Computed values

1. Cl-covered Si0.75Ge0.25(001)-2×1, strained to the lattice of Si (−1.0%), reaction SiCl2(g) + Cl* → SiCl3* (insertion in a surface bond) at a surface Si atom, 2.36 nm² cell: transition-state theory on ωB97M-V//r2SCAN+rVV10 with a CCSD(T) cluster correction (remark: not checked against measurements; one random arrangement of the alloy) lg(r/s⁻¹) per free surface site, gas → TS, 1 Torr, 400 °C -1.2, lg(r/s⁻¹) per free surface site, gas → TS, 1 Torr, 600 °C -0.6, lg(r/s⁻¹) per free surface site, gas → TS, 1 Torr, 800 °C -0.2, lg(r/s⁻¹) per free surface site, gas → TS, 1 Torr, 1000 °C 0.1, log10(k/s⁻¹) from the adsorbed state at 400 °C 7.7, log10(k/s⁻¹) from the adsorbed state at 600 °C 8.5
2. CO2 adsorbed on the Si-terminated (112) surface of tetragonal MoSi2: detailed balance with unit sticking on r2SCAN+rVV10//rev-vdW-DF2 (remark: the same calculation in rev-vdW-DF2 missed its lab check on binding energies) log10(k_d/s⁻¹) for desorption at 200 °C 7.1, log10(k_d/s⁻¹) for desorption at 300 °C 8.8, log10(k_d/s⁻¹) for desorption at 400 °C 9.9
3. amorphous InGaZnO_x (In/Ga/Zn molar ratio 3/1/2), O atom (bonded to 1 In and 3 Zn at 1.99 to 2.08 Å), defect-free, quenched sample 6: HSE06 on r2SCAN geometries (remark: such values missed their lab check; a learned potential made the glass; the sign means little, as η is near 1) C_Q(¹⁷O) 2.50 MHz
4. isolated system of one neutral xenon atom and one neutral platinum atom, lowest electronic state found, classical scattering by the repulsive part of the potential, by centre-of-mass energy: scalar-relativistic LDA (remark: not checked against measurements) transport cross-section σ_tr at E = 100 eV 5.69 Å², transport cross-section σ_tr at E = 300 eV 3.83 Å², transport cross-section σ_tr at E = 1000 eV 2.25 Å², transport cross-section σ_tr at E = 3000 eV 1.27 Å²
5. reaction NH3* → NH2* + H* on Ru(0001) precovered with 1.3 dmpd per nm², 1.59 nm² cell, dmpd: 2,4-dimethylpentadienyl: r2SCAN+rVV10//rev-vdW-DF2 (remark: the same calculation in rev-vdW-DF2 missed its lab check on clean surfaces' barriers; any barrier to entering the layer is left out) saddle-point energy with respect to the gaseous reactant 0.15 eV
6. the reaction NH2* → NH* + H* on Co(0001): harmonic transition-state theory on RPBE//rev-vdW-DF2 log10 of the forward rate coefficient in s⁻¹ at 200 °C 6.1, log10 of the forward rate coefficient in s⁻¹ at 300 °C 7.3, log10 of the forward rate coefficient in s⁻¹ at 400 °C 8.1, log₁₀(k_−1/s⁻¹), reverse step, per site with θ = 1 for each reacting adsorbate, T = 300 °C 4.2
7. perovskite SrTiO3, (110) film clamped to the lattice of SrMoO3, space group Cc: LDA (remark: not checked against measurements) deformation energy vs. the unstressed lattice 33.2 meV per formula unit, average biaxial stress (+ tensile, − compressive) 5.3 GPa, applied in-plane strain ε_∥ (biaxial, tensile > 0) 1.70 %
8. AlAs (F-43m), coherent twin boundary on (111), a rotation twin, under 3% tensile strain along the plane's normal, counting the work against that constant stress: r2SCAN dilatation normal to the fault plane 0.008 Å, −eΔφ across the fault, going toward the cation face (φ = electrostatic potential) 0.017 eV